Within PET-MAD-S 1.6 (machine-learned potential), Sn2In4Ag2Au3Cu [Pmm2, orthorhombic] is found to have a ΔEf of -0.1 eV atom⁻¹.